Computed values

With r2SCAN+rVV10//rev-vdW-DF2, we obtain for O adatom overlayer on Ir(211) (in-plane cell area 1.09 nm²) (remark: the surface itself rearranges; a forced packing, past saturation) a mean reaction energy per adsorbate for forming the adlayer from O2(g), at 20.1 nm⁻² of -1.12 eV.

With rev-vdW-DF2, we obtain for an adlayer of Cp on N-terminated ε-TaN(10-11) (1.12 nm² cell) (remark: not checked against measurements; lies above a mixture of thinner and denser layers in rev-vdW-DF2) an average formation energy per adsorbed species at 2.7 per square nanometre, relative to CH4 and H2 in the gas phase of 3.99 eV.

Calculations on NiAl(110) slab with Al/Ni termination and a CH3O adsorbate layer (in-plane cell area 0.94 nm²) with r2SCAN+rVV10//rev-vdW-DF2 (remark: not checked against measurements; the surface itself rearranges) yield a mean energy of formation per adspecies at a surface density of 8.5 nm⁻², relative to CH4(g), H2O(g) and H2(g) of 0.30 eV and a mean energy of formation per adspecies at a surface density of 9.6 nm⁻², relative to CH4(g), H2O(g) and H2(g) of 0.36 eV.

With r2SCAN+rVV10//rev-vdW-DF2, we obtain for an adlayer of atomic C on Si-terminated tetragonal MoSi2(112) (1.24 nm² cell) (remark: not checked against measurements; the surface itself rearranges) an average formation energy per adsorbed species at 2.4 per square nanometre, relative to CH4 and H2 in the gas phase of 2.49 eV and an average formation energy per adsorbed species at 4.8 per square nanometre, relative to CH4 and H2 in the gas phase of 2.50 eV.

With RPBE//rev-vdW-DF2, we obtain for an adlayer of Cp on Si-terminated IrSi(011) (axes b < a < c) (in-plane cell area 1.57 nm²) (remark: not checked against measurements) an average formation energy per adsorbed species at 5.1 per square nanometre, relative to CH4 and H2 in the gas phase of 7.27 eV.

Calculations on C/β-Mo2N(001) (atomic adlayer, Mo/N-terminated substrate) (in-plane cell area 1.08 nm²) with RPBE//rev-vdW-DF2 (remark: not checked against measurements) yield an average formation energy per adsorbed species at 0.9 per square nanometre, relative to CH4 and H2 in the gas phase of 0.98 eV, an average formation energy per adsorbed species at 3.7 per square nanometre, relative to CH4 and H2 in the gas phase of 1.09 eV and an average formation energy per adsorbed species at 5.6 per square nanometre, relative to CH4 and H2 in the gas phase of 1.30 eV.

With RPBE//rev-vdW-DF2, we obtain for HCOO adsorbed on Mo(110) (in-plane cell area 1.12 nm²) (remark: at best metastable in rev-vdW-DF2; a forced packing, past saturation) a mean energy of formation per adspecies at a surface density of 12.5 nm⁻², relative to H2O(g), CH4(g) and H2(g) of 2.76 eV.

With rev-vdW-DF2, we obtain for Al3Sc(111) slab with Al/Sc termination and a CH3O adsorbate layer (in-plane cell area 1.16 nm²) (remark: not checked against measurements) a mean energy of formation per adspecies at a surface density of 0.9 nm⁻², relative to CH4(g), H2O(g) and H2(g) of -0.58 eV, a mean energy of formation per adspecies at a surface density of 3.4 nm⁻², relative to CH4(g), H2O(g) and H2(g) of -0.49 eV, a mean energy of formation per adspecies at a surface density of 5.2 nm⁻², relative to CH4(g), H2O(g) and H2(g) of -0.43 eV, a mean energy of formation per adspecies at a surface density of 6.9 nm⁻², relative to CH4(g), H2O(g) and H2(g) of -0.34 eV, a mean energy of formation per adspecies at a surface density of 8.6 nm⁻², relative to CH4(g), H2O(g) and H2(g) of -0.24 eV and a mean energy of formation per adspecies at a surface density of 10.3 nm⁻², relative to CH4(g), H2O(g) and H2(g) of -0.10 eV.

Calculations on an adlayer of atomic F on Rh(211) (1.07 nm² cell) with rev-vdW-DF2 (remark: lies above a mixture of thinner and denser layers in rev-vdW-DF2) yield a mean reaction energy per adsorbate for forming the adlayer from F2(g), at 11.2 nm⁻² of -2.50 eV.

Calculations on atomic hydrogen adsorbed as a layer on Si-terminated Mo5Si3(110) (in-plane cell area 1.01 nm²) with r2SCAN+rVV10//rev-vdW-DF2 (remark: not checked against measurements) yield a mean reaction energy per adsorbate for forming the adlayer from H2(g), at 13.9 nm⁻² of -0.23 eV, a mean reaction energy per adsorbate for forming the adlayer from H2(g), at 15.9 nm⁻² of -0.19 eV, a mean reaction energy per adsorbate for forming the adlayer from H2(g), at 19.9 nm⁻² of -0.12 eV and a mean reaction energy per adsorbate for forming the adlayer from H2(g), at 23.9 nm⁻² of -0.04 eV.

With r2SCAN+rVV10//rev-vdW-DF2, we obtain for CH3O adsorbed on Al-terminated θ-CuAl2(001) (in-plane cell area 1.46 nm²) (remark: not checked against measurements; the surface itself rearranges) a mean energy of formation per adspecies at a surface density of 5.5 nm⁻², relative to CH4(g), H2O(g) and H2(g) of -0.40 eV and a mean energy of formation per adspecies at a surface density of 8.2 nm⁻², relative to CH4(g), H2O(g) and H2(g) of -0.37 eV.

Calculations on an adsorbed layer of N(CH3)2 on Si-terminated NiSi2(111) (in-plane cell area 1.15 nm²) with rev-vdW-DF2 (remark: not checked against measurements; the surface itself rearranges; a forced packing, past saturation) yield a mean energy of formation per adspecies at a surface density of 6.9 nm⁻², relative to CH4(g), NH3(g) and H2(g) of 2.26 eV.

With RPBE//rev-vdW-DF2, we obtain for an adlayer of atomic Al on Ru(10-15) (1.35 nm² cell) (remark: not checked against measurements; lies above a mixture of thinner and denser layers in rev-vdW-DF2) an E_form per adsorbate (mean, 8.9 nm⁻², μ_Al = bulk Al) of -1.43 eV.

Calculations on a layer of C(ads) on Si-terminated C49-TiSi2(021) (axis convention a < c < b) (in-plane cell area 1.36 nm²) with optB88-vdW//rev-vdW-DF2 (remark: not checked against measurements) yield an average formation energy per adsorbed species at 0.7 per square nanometre, relative to CH4 and H2 in the gas phase of 1.21 eV, an average formation energy per adsorbed species at 2.2 per square nanometre, relative to CH4 and H2 in the gas phase of 1.21 eV, an average formation energy per adsorbed species at 3.7 per square nanometre, relative to CH4 and H2 in the gas phase of 1.20 eV, an average formation energy per adsorbed species at 5.9 per square nanometre, relative to CH4 and H2 in the gas phase of 1.59 eV and an average formation energy per adsorbed species at 7.4 per square nanometre, relative to CH4 and H2 in the gas phase of 1.70 eV.

Calculations on an adlayer of atomic F on Co/Si-terminated CoSi2(110) (1.21 nm² cell) with r2SCAN+rVV10//rev-vdW-DF2 (remark: not checked against measurements; the surface itself rearranges; lies above a mixture of thinner and denser layers in rev-vdW-DF2) yield a mean reaction energy per adsorbate for forming the adlayer from F2(g), at 7.4 nm⁻² of -4.04 eV.

Calculations on an overlayer of SiH on Si-terminated TiSi(210) (b < c < a setting) (in-plane cell area 0.97 nm²) with RPBE//rev-vdW-DF2 (remark: not checked against measurements; at best metastable in rev-vdW-DF2) yield an average formation energy per adsorbed species at 16.4 per square nanometre, relative to SiH4 and H2 in the gas phase of 0.34 eV.

Calculations on an adlayer of NiCp on Ni/Si-terminated NiSi(010) (axes b < a < c) (1.16 nm² cell) with RPBE//rev-vdW-DF2 (remark: not checked against measurements; the surface itself rearranges) yield a ΔE_f per adsorbate at 3.5 nm^-2 vs. Ni(s), CH4(g), H2(g), mean of 6.13 eV.

With rev-vdW-DF2, we obtain for an adsorbed layer of NH on Al-terminated Al3Ti(110) (in-plane cell area 1.4 nm²) (remark: not checked against measurements; the surface itself rearranges; at best metastable in rev-vdW-DF2; may be far too high, as forms that rebuild the surface were set aside) an average formation energy per adsorbed species at 15.0 per square nanometre, relative to NH3 and H2 in the gas phase of -0.73 eV.

With r2SCAN+rVV10//rev-vdW-DF2, we obtain for Ti5Si3(0001) slab with Si/Ti termination and an OH adsorbate layer (in-plane cell area 1.44 nm²) (remark: not checked against measurements; run without spin, with rev-vdW-DF2's change with spin added) an average formation energy per adsorbed species at 2.1 per square nanometre, relative to H2O and H2 in the gas phase of -2.47 eV, an average formation energy per adsorbed species at 4.2 per square nanometre, relative to H2O and H2 in the gas phase of -1.89 eV and an average formation energy per adsorbed species at 6.3 per square nanometre, relative to H2O and H2 in the gas phase of -1.60 eV.

Calculations on atomic molybdenum adsorbed as a layer on Si-terminated Mo3Si(110) (in-plane cell area 1.35 nm²) with RPBE//rev-vdW-DF2 (remark: not checked against measurements) yield an E_form per adsorbate (mean, 0.7 nm⁻², μ_Mo = bulk Mo) of 1.09 eV and an E_form per adsorbate (mean, 17.7 nm⁻², μ_Mo = bulk Mo) of 0.35 eV.

Calculations on carbon adatom layer on the silicon-terminated (112) surface of the tetragonal polymorph of WSi2 (in-plane cell area 1.24 nm²) with optB88-vdW//rev-vdW-DF2 (remark: not checked against measurements; the surface itself rearranges; lies above a mixture of thinner and denser layers in rev-vdW-DF2) yield an average formation energy per adsorbed species at 4.8 per square nanometre, relative to CH4 and H2 in the gas phase of 2.15 eV and an average formation energy per adsorbed species at 7.2 per square nanometre, relative to CH4 and H2 in the gas phase of 2.16 eV.

Calculations on an adlayer of BH on Co(0001) (0.85 nm² cell) with rev-vdW-DF2 (remark: not checked against measurements; lies above a mixture of thinner and denser layers in rev-vdW-DF2) yield an average formation energy per adsorbed species at 9.4 per square nanometre, relative to BH3 and H2 in the gas phase of -1.49 eV and an average formation energy per adsorbed species at 16.5 per square nanometre, relative to BH3 and H2 in the gas phase of -1.46 eV.

Calculations on an adlayer of TaCp on Si-terminated TaSi2(10-12) (in-plane cell area 2.04 nm²) with optB88-vdW//rev-vdW-DF2 (remark: not checked against measurements; a forced packing, past saturation) yield a ΔE_f per adsorbate at 3.9 nm^-2 vs. Ta(s), CH4(g), H2(g), mean of 4.50 eV.

Calculations on O adatom overlayer on Ni(111) (in-plane cell area 0.85 nm²) with r2SCAN+rVV10//rev-vdW-DF2 (remark: not checked against measurements) yield a mean reaction energy per adsorbate for forming the adlayer from O2(g), at 16.5 nm⁻² of -1.53 eV.

Calculations on an adlayer of ScCp on Sc/Si-terminated ScSi(010) (axes c < a < b) (in-plane cell area 1.16 nm²) with r2SCAN+rVV10//rev-vdW-DF2 (remark: not checked against measurements; lies above a mixture of thinner and denser layers in rev-vdW-DF2; may be too high, as it was run without spin) yield a ΔE_f per adsorbate at 1.7 nm^-2 vs. Sc(s), CH4(g), H2(g), mean of 4.69 eV.

With RPBE//rev-vdW-DF2, we obtain for the Cl* adlayer on Si-terminated ZrSi2(021) (cell axes c < a < b) (in-plane cell area 0.92 nm²) (remark: not checked against measurements; the surface itself rearranges; may be far too high, as forms that rebuild the surface were set aside) a mean reaction energy per adsorbate for forming the adlayer from Cl2(g), at 9.8 nm⁻² of -1.60 eV and a mean reaction energy per adsorbate for forming the adlayer from Cl2(g), at 10.9 nm⁻² of -1.51 eV.

With r2SCAN+rVV10//rev-vdW-DF2, we obtain for layer of H adatoms on the (100) surface of CoSi with mixed Co-Si termination (in-plane cell area 1.17 nm²) (remark: not checked against measurements; the surface itself rearranges; the slab's lower magnetic state isn't used) a mean reaction energy per adsorbate for forming the adlayer from H2(g), at 23.9 nm⁻² of -0.08 eV.

With r2SCAN+rVV10//rev-vdW-DF2, we obtain for H adatom overlayer on Pt(111) (in-plane cell area 1.29 nm²) a mean reaction energy per adsorbate for forming the adlayer from H2(g), at 14.8 nm⁻² of -0.50 eV, a mean reaction energy per adsorbate for forming the adlayer from H2(g), at 17.1 nm⁻² of -0.42 eV, a mean reaction energy per adsorbate for forming the adlayer from H2(g), at 21.8 nm⁻² of -0.35 eV and a mean reaction energy per adsorbate for forming the adlayer from H2(g), at 23.3 nm⁻² of -0.30 eV.

With r2SCAN+rVV10//rev-vdW-DF2, we obtain for TiN(100) slab with N/Ti termination and a CH adsorbate layer (in-plane cell area 1.07 nm²) (remark: not checked against measurements) an average formation energy per adsorbed species at 0.9 per square nanometre, relative to CH4 and H2 in the gas phase of 2.51 eV, an average formation energy per adsorbed species at 3.7 per square nanometre, relative to CH4 and H2 in the gas phase of 2.48 eV, an average formation energy per adsorbed species at 5.6 per square nanometre, relative to CH4 and H2 in the gas phase of 2.48 eV, an average formation energy per adsorbed species at 7.5 per square nanometre, relative to CH4 and H2 in the gas phase of 2.49 eV, an average formation energy per adsorbed species at 9.3 per square nanometre, relative to CH4 and H2 in the gas phase of 2.53 eV and an average formation energy per adsorbed species at 11.2 per square nanometre, relative to CH4 and H2 in the gas phase of 2.56 eV.

With optB88-vdW//rev-vdW-DF2, we obtain for an Al(CH3) overlayer on the Al-terminated (110) face of γ-TiAl (in-plane cell area 1.37 nm²) (remark: not checked against measurements) a ΔE_f per adsorbate at 0.7 nm^-2 vs. Al(s), CH4(g), H2(g), mean of -0.35 eV, a ΔE_f per adsorbate at 4.4 nm^-2 vs. Al(s), CH4(g), H2(g), mean of -0.32 eV, a ΔE_f per adsorbate at 5.8 nm^-2 vs. Al(s), CH4(g), H2(g), mean of -0.18 eV, a ΔE_f per adsorbate at 7.3 nm^-2 vs. Al(s), CH4(g), H2(g), mean of -0.07 eV, a ΔE_f per adsorbate at 8.8 nm^-2 vs. Al(s), CH4(g), H2(g), mean of 0.02 eV and a ΔE_f per adsorbate at 9.5 nm^-2 vs. Al(s), CH4(g), H2(g), mean of 0.15 eV.

Calculations on adsorbed N atoms on the Si-terminated RhSi(011) facet, MnP prototype, axis order b < a < c (in-plane cell area 1.58 nm²) with r2SCAN+rVV10//rev-vdW-DF2 (remark: not checked against measurements; the surface itself rearranges; at best metastable in rev-vdW-DF2; lies above a mixture of thinner and denser layers in rev-vdW-DF2; the program warned about an electronic state) yield a mean reaction energy per adsorbate for forming the adlayer from N2(g), at 13.3 nm⁻² of 0.64 eV.

With rev-vdW-DF2, we obtain for an adlayer of tmm on Al-terminated RuAl(100) (1.07 nm² cell, tmm: trimethylenemethane) (remark: not checked against measurements; a forced packing, past saturation) an average formation energy per adsorbed species at 4.7 per square nanometre, relative to CH4 and H2 in the gas phase of 3.83 eV and an average formation energy per adsorbed species at 5.6 per square nanometre, relative to CH4 and H2 in the gas phase of 4.52 eV.